Computed values

We ran MACE-MPA-0 (machine-learned potential) on Co3Cu3Sn2 [R-3m] and found that its elastic constant C44 is 33.15 GPa, its Poisson's ratio (Hill average) is 0.397, its longitudinal speed of sound in a polycrystal is 4.557 km/s, its transverse speed of sound in a polycrystal is 1.887 km/s and its elastic Debye temperature is 267.3 K.